DFT results

When ScVSi (Immm) is calculated with r2SCAN+rVV10, the incompressibility is 100 GPa.
When Zr4Co2In5 (P2/m) is calculated with DFT-r2SCAN, the site magnetic moment (max.) is 1.07 μ_B, the saturation magnetisation μ_0M_s is 0.00 T, the magnitude of the spin polarisation P at the Fermi energy is 0.00 % and the min(E_non-FM) − EFM is -35 meV per magnetic atom.
We ran DFT-r2SCAN on ZrMnGe (P-62m) and found that its r2SCAN full-QHA average linear CTE at room temperature is 9.5 ppm/K and its fraction of the positive contribution to thermal expansion canceled by modes with negative Grüneisen parameters at room temperature (r2SCAN) is 0.00 %.
When a carbon interstitial (C(i)) in Mn3C2 (R-3c) is calculated with DFT-r2SCAN, the binding energy for single-C insertion is -1.76 eV, the excess volume of the cell with one added C atom over the pristine cell is 3.4 Å³ and the total magnetic moment of the cell with one extra C atom relative to the pristine cell is -0.89 μ_B.
We ran DFT-HSE06 on Zn2GeSiN4 (Pmn21) and found that its volume per atom is 10.8 Å³/atom.
We ran DFT-r2SCAN on LuScIr2 (P4/mmm) and found that its shear modulus is 61 GPa and its Young's modulus is 164 GPa.
We ran DFT-r2SCAN on kagome CoSn and found that its ΔEf is 0.06 eV per atom. When it is measured, the formation enthalpy is -7 kcal/mol, or -0.152 eV/atom (298 K).
When the (001) surface of Ca5UN5 (C2/m) is calculated with r2SCAN+rVV10, the surface formation energy is 1.04 J/m2.